Simulation summary

MnBi2GeS6 in R3, Cd-for-Bi substitution (Cd_Bi) (site 1 of 2), substituted fraction x = 1/6 by r2SCAN (remark: not the ground state; doubtful: the run may have ended in a false, metastable or unconverged electronic or spin state) -> substitutional energy -0.18 eV
Cu2Ti3O8 in C2/m, Sb substituting for Ti (site 1 of 2), 1 in 6 by r²SCAN+D3(BJ)-ATM (remark: not the ground state) -> substitutional energy 5.51 eV
Ba2Cd2As3 in C2/m, Al-for-Cd substitution (Al_Cd) (site 2 of 2), substituted fraction x = 1/12 by r²SCAN+SOC -> substitutional energy 0.15 eV
Al6Ge5 in R-3c, Ru substituting for Al, 1 in 24 by rev-vdW-DF2 (remark: doubtful: it includes the strain energy of another functional's geometry) -> substitutional energy 1.16 eV
Ag2MnSnS4 in I-42m, Pb-for-Ag substitution (Pb_Ag), substituted fraction x = 1/8 by MACE-MPA-0+D3(BJ) (machine-learned potential) -> substitutional energy 0.04 eV
Al2SSe2 in I41md, P-for-S substitution (P_S), substituted fraction x = 1/6 by MACE-MPA-0 (machine-learned potential) -> substitutional energy 1.98 eV
Ti2Ag in I4/mmm, W-for-Ag substitution (W_Ag), substituted fraction x = 1/9 by PET-OMat-S (machine-learned potential) -> substitutional energy 1.32 eV
2H-niobium disulfide, Ru-for-Nb substitution (Ru_Nb), substituted fraction x = 1/8 by r²SCAN+D3(BJ) -> substitutional energy 1.20 eV